Calculated properties

rhombohedral RuCo4Si10 in R-3m, #166
functional: LDA
remark: doubtful: it includes the strain energy of another functional's geometry
formation energy per atom: -0.53 eV per atom